Computed values

Task: estimate the r2SCAN+rVV10 result for Ag₂In₂TeS₃ [C2, monoclinic].
Answer: E_f -0.48 eV atom⁻¹

Task: estimate the r2SCAN+rVV10 result for Zr₃Ge₂ (201) [P4/mbm, tetragonal].
Answer: workfunction 4.08 eV

Task: estimate the r2SCAN+rVV10 result for cubic antiperovskite Ca₃AsN.
Answer: computed VBM–CBM gap 1.04 eV

Task: estimate the r2SCAN result for Pb₂CdTeO₆ [P2₁/c, monoclinic].
Answer: ρ_calc 8.80 g/cm3, decomposition energy (negative if stable) 15 meV atom⁻¹ and atomisation energy per atom 3.87 eV atom⁻¹
When Pb2CdTeO6 (monoclinic) is measured, the density is 8.932 g/cm³ (calculated from X-ray cell).

Q: What does PBEsol give for Ti₃MoC₃ (001) [Cmcm, orthorhombic]?
A: The workfunction is 4.22 eV.

Q: What does r2SCAN give for breathing pyrochlore LiInCr₄S₈?
A: The E_f is -1.10 eV atom⁻¹.

Task: estimate the HSE06+D3 result for In₄SnSe₄ [Pa3̄, cubic].
Answer: mean atomic volume 27.7 Å3/atom

Task: estimate the r2SCAN result for Sc2Ti3Ge4 [P21/c].
Answer: shear modulus 78 GPa and E-modulus 189 GPa